Simulation summary

crystal	space group	system	method	remark	result
LiNbO3-type lead nickelate	-	-	r²SCAN+U	-	magnetization M 0.0 μB per atom
MoSi2N4	R3m	-	r²SCAN+rVV10	-	E_f -1.2 eV/atom
LaYGa2O6	C2/c	-	r2SCAN	-	D_calc 5.38 g cm⁻³; E_coh per atom 5.97 eV/atom
Cr2HoO5	P21/c	double counting: following, kelvin: 600	PBEsol+DMFT at 600 K	4f levels left out	relative spectral weight of the magnetic ions at the poorer edge of that gap 66 %